## OsY2 (#140)
DFT (r2SCAN) results
K_0: 87 GPa

## BeSiP2 (I-42d)
G0W0@r2SCAN results
theoretical E_g (G0W0): 2.10 eV

## tellurium pentoxide(001) slab (#4)
r2SCAN+rVV10 results
EA (semi-local DFT): 5.10 eV
VBM depth below vacuum (semi-local functional): 7.62 eV

## AsCuGeTe (#24)
r2SCAN+rVV10 results
mean atomic volume: 24.0 Å^3/atom